Calculated properties

With r2SCAN+rVV10, we obtain for a Cl atom (bonded to 2 Ru of the surface) of reacted MoO2Cl2 (split into ClMoO2 (on O and Ru) and Cl (on Ru)) on Ru(0001), with a quarter layer of O in hcp hollows (2×2) (coverage 0.99 per nm²) (remark: other products may be lower) a Cl(adsorbate)-Ru(surface) bond distance of 2.44 Å and a height above the topmost non-hydrogen atom of the adsorbate-free surface of 1.0 Å.